P2O5-SiO2 glass with an atomic ratio Si:P of 8:1 (model composition Si₃₂P₄O₇₄), one NH3 molecule; rev-vdW-DF2 on r2SCAN+rVV10 geometries (remark: not checked against measurements; the glass is a bond-switching model); incorporation energy at the lowest-energy site (relative to the isolated gas species, negative if bound, median of 5 supercells): -0.72 eV
amorphous Si₄₀C₄₄H₆₀ (SiC:H, [H] = 42 at.%), one He atom; r2SCAN+rVV10 (remark: not checked against measurements; the glass is a bond-switching model); incorporation energy at the lowest-energy site (relative to the isolated gas species, negative if bound, median of 5 supercells): -0.02 eV; ΔE_sol with ZPE (most stable site, relative to the free gas, < 0 if bound, median of 5 cells): 0.01 eV
TiSi₂O₆ (amorphous), one H2 molecule; r2SCAN on r2SCAN+rVV10 geometries (remark: not checked against measurements; a learned potential made the glass; in some cells counted from a lower form of the glass); incorporation energy at the lowest-energy site (relative to the isolated gas species, negative if bound, median of 5 supercells): -0.05 eV
hydrogenated amorphous carbon (a-C:H) with 36% H (modelled as C96H54), one CO2 molecule; r2SCAN+rVV10 (remark: not checked against measurements; the glass is a bond-switching model; for the intact gas, which may also react with the glass); incorporation energy at the lowest-energy site (relative to the isolated gas species, negative if bound, median of 5 supercells): -0.45 eV; ΔE_sol with ZPE (most stable site, relative to the free gas, < 0 if bound, median of 5 cells): -0.43 eV
amorphous sp²-bonded BN, one Xe atom; rev-vdW-DF2 on r2SCAN+rVV10 geometries (remark: not checked against measurements; the glass is a bond-switching model); incorporation energy at the lowest-energy site (relative to the isolated gas species, negative if bound, median of 5 supercells): -0.12 eV
amorphous SiO2, one CO molecule; r2SCAN on r2SCAN+rVV10 geometries (remark: not checked against measurements; a learned potential made the glass); incorporation energy at the lowest-energy site (relative to the isolated gas species, negative if bound, median of 5 supercells): -0.10 eV
porous organosilicate glass (SiCOH) with two methyl groups to three Si (modelled as Si27C18O45H54), one H2O molecule; rev-vdW-DF2 on r2SCAN+rVV10 geometries (remark: not checked against measurements; the glass is a bond-switching model); incorporation energy at the lowest-energy site (relative to the isolated gas species, negative if bound, median of 5 supercells): -0.45 eV
H-free a-SiO_xC_y with 9 at.% C (cell composition Si₄₂C₁₀O₆₄), one Ne atom; PBE0-D3(BJ) on r2SCAN+rVV10 geometries (remark: not checked against measurements; the glass is a bond-switching model); incorporation energy at the lowest-energy site (relative to the isolated gas species, negative if bound, median of 5 supercells): -0.08 eV